Computed values

Y2Ir2Al(001) surface in Immm, #71 by RPBE -> adsorption energy of H by RPBE -0.37 eV